First-principles data

Task: estimate the transition-state theory on HSE06-D3(BJ)//r2SCAN+rVV10 result for the reaction O-[C3H9Si]* + HfCp(NMe2)3 → O-Hf(C5H5)(NMe2)2* + [C3H9Si]NMe2 (HfCp(NMe2)3 = (cyclopentadienyl)tris(dimethylamido)hafnium) at a full inhibitor layer of (dimethylamino)trimethylsilane (bound by SiMe3(NMe2) + H* → SiC3H9* + C2H7N; 2.5 per nm²) on amorphous HfO2 with 6.7 OH per nm² (1.19 nm² cell, gas at 10 Pa) (remark: not checked against measurements; a higher saddle may lie on the way; from a constrained structure, not a true saddle; one patch of a glass that a learned potential made; other bonds change too; the separated products may be too high; the true top may be higher; with estimated vibrations).
Answer: log10 of the net rate per site in s⁻¹ at 150 °C, ignoring competing reactions -28.3, log10 of the net rate per site in s⁻¹ at 250 °C, ignoring competing reactions -24.2 and log10 of the net rate per site in s⁻¹ at 350 °C, ignoring competing reactions -21.5

Task: estimate the r²SCAN result for Ga substituting for As at the core of the Ga-core 90° Shockley partial of gallium monoarsenide (space group F-43m, cubic) (Burgers vector 1/6⟨112⟩, line along ⟨110⟩, glide plane (111), core structure: glide set, with the double-period reconstruction, one defect per 16.0 Å of line) (remark: this method missed its lab check in Si).
Answer: defect–dislocation binding energy at E_F = E_V + 0.21 eV, positive for attraction 1.63 eV and defect–dislocation binding energy at E_F = E_V + 0.82 eV, positive for attraction 0.54 eV

Task: estimate the r2SCAN with semicore states result for a Zn atom (bonded to 4 O at 1.96 to 2.04 Å) in amorphous indium gallium zinc oxide with an atomic ratio of In:Ga:Zn = 1:1:2 (defect-free, quenched sample 1) (remark: such values missed their lab check; a learned potential made the glass).
Answer: ⁶⁷Zn quadrupolar coupling constant C_Q 10.0 MHz

Task: estimate the RPBE//r2SCAN+rVV10 result for the etch step *AlF2 + *F → AlF3(g) (the Al is an adatom, and takes F from the terrace) on NiAl(110) with a terrace F coverage of 1.1 nm⁻² (0.92 nm² cell) (remark: not checked against measurements; another form of the site takes a further ligand with no barrier).
Answer: E_rxn to the isolated products 0.48 eV, reaction energy to the adsorbed products, before desorption -0.18 eV and energy change to the adsorbed product in its lowest-energy binding mode found -0.67 eV

Q: What does HSE06 give for a cobalt substitutional on aluminum in α-aluminum(III) oxide (space group R-3c, rhombohedral) (with the pure elements as reservoirs) (remark: a hybrid suits this metal reservoir poorly; not checked against measurements)?
A: The defect formation energy at mid-gap is 3.85 eV, the lowest-formation-energy charge state at midgap is -1 e, the ΔE_f(q = +1) with the Fermi energy at the VBM is 3.57 eV, the ΔE_f(q = 0) with the Fermi energy at the VBM is 4.68 eV, the ΔE_f(q = -1) with the Fermi energy at the VBM is 7.91 eV and the ΔE_f(q = -2) with the Fermi energy at the VBM is 14.75 eV.

Task: estimate the r2SCAN+rVV10 result for one Cr atom on a substrate-free 1T-SnS2 single layer with an isolated S vacancy in the upper atomic plane of S (remark: this method missed its lab check).
Answer: penetration transition-state energy vs. free atom -2.00 eV, energy relative to bulk Cr at the transition state for passing through 1.75 eV and E_TS for penetration vs. adatom on the pristine sheet 1.20 eV

Q: What does r²SCAN give for an additional F atom in a-Ti35Si22N43 (in one cell, at the highest saddle of the easiest endless path, with nearby atoms Ti 1.99, Ti 2.00, Si 2.40 Å away) (remark: a learned potential made the glass; no mode is imaginary here, as the unstable one also moves the host)?
A: The F vibrational frequency (frozen host, lowest of three modes) is 16 1/cm, the second-highest of the three vibrational frequencies of F in the frozen host is 211 1/cm and the highest of the three F vibrational frequencies with host atoms fixed is 436 1/cm.

Task: estimate the ωB97X-D3(BJ) result for the addition reaction WO2Cl2 + CH4 → W(CH3O)(OH)Cl2 in the gas phase.
Answer: entropy of reaction at 298 K and 1 bar -97.8 J/(mol K) and ΔZPE of reaction 9.7 kJ/mol

Q: What does transition-state theory on HSE06-D3(BJ)//r2SCAN+rVV10 give for CF3COOH adsorbed on amorphous Si3N4, surface groups: 4.3 NH2/nm² + 4.3 NH/nm² (1.16 nm² cell, gas at 10 Pa) (remark: not checked against measurements; one patch of a glass that a learned potential made; the slab has a lower form)?
A: The log10 of the equilibrium fractional coverage by the intact molecule at 250 °C, ignoring reactions is -4.8.

Task: estimate the HSE06 on r2SCAN+rVV10 geometries result for a free-standing (111) film of 3 cation layers cut from monoclinic (P21/c) Hf0.5Zr0.5O2 (Hf and Zr in alternate planes, with 4 × (O replaced by 2 F) on each face per 49 Å² cell) (remark: not checked against measurements; the k-mesh can miss a band edge).
Answer: mean electron affinity χ of the two faces, referenced to the bulk conduction band minimum 5.46 eV

Task: estimate the RPBE at r2SCAN's lattice result for a pair made of a nitrogen substitutional on oxygen and a vacancy on the lanthanum sublattice in rhombohedral perovskite lanthanum aluminium oxide (charge +2, C1 symmetry) (remark: the structure may be metastable in r2SCAN; further local modes may be missing).
Answer: mean separation of the defect's nitrogen atom from 2 neighbouring oxygen atoms 1.307 Å

Q: What does r²SCAN give for a rhodium substitutional on molybdenum in α-moly disilicide (space group I4/mmm, tetragonal) (remark: not checked against measurements)?
A: The Ω_rel is -0.6 Å3, the rate of change of formation energy with (001) in-plane biaxial tensile strain is -34 meV/% and the strain coefficient of the formation energy for uniaxial stress along [100], tension positive is -13 meV/%.

Q: What does HSE06 ΔSCF on r2SCAN geometries give for an O atom (neighbours Ga at 1.80 Å (which has 4 O), Ga at 1.87 Å (5 O), In at 2.19 Å (6 O); 2.49 Å from the defect) at an O vacancy (charge +2; the missing O was bonded to 2 In and 2 Ga; nearest metals In at 2.1 Å, Ga at 2.4 Å, Ga at 2.5 Å, In at 2.5 Å and Ga at 3.6 Å) in amorphous In-Ga oxide (In:Ga = 1:2) (remark: not checked against measurements; a learned potential made the glass; without the cell's charged background, about 0.2 eV higher per unit of positive charge)?
A: The O 1s BE shift vs. mean O BE of the defect-free film is 0.27 eV.

Q: What does PBEsol on rescaled r2SCAN geometries (VASP) give for substitutional Cd on the In site at the (111) intrinsic stacking fault in indium monoarsenide (space group F-43m, cubic) (charge -1, relative to its site in the bulk on the polar fault's lower-energy side) (remark: not checked against measurements; uncertain by about 0.005 eV from the potential step across the fault)?
A: The site energy ΔE in a hexagonal (h) stacking environment, 0.4 Å from the centre of the planar defect towards the cation-terminated face is 0.025 eV and the relative energy of the site in a hexagonally stacked layer 3.1 Å from the fault centre towards the anion-terminated face is 0.006 eV.

Task: estimate the r²SCAN result for nitrogen substituting for oxygen in amorphous InGaZnO4 (at an O site originally bonded to Zn at 1.97 Å, In at 2.06 Å, In at 2.20 Å, In at 2.21 Å) (remark: a learned potential made the glass; not checked against measurements, and a related check on crystals missed; one site in one model).
Answer: transition level (1+/1−) above E_v 0.08 eV

Q: What does rev-vdW-DF2 give for the reaction Ni(EtCp)2* → Ni(cyclo[C(CHCH3)CHCHCHCH])(EtCp)* + H* on Si-terminated NiSi2(111)?
A: The stretched C-H bond length in the TS geometry (bond breaking) is 1.62 Å, the absolute value of the transition-state imaginary frequency, frozen slab is 633 1/cm, the net atomic Bader charges summed over the adsorbate in the transition state is -0.73 e and the ΔZPE‡ (forward) is -0.18 eV.